DFT results

crystal  symmetry  system  theory  surface energy σ [J m-2]
Fe2Co3Ga  P4/mmm, tetragonal  (110) slab, 4.0 Å slab  DFT-PBEsol  2.24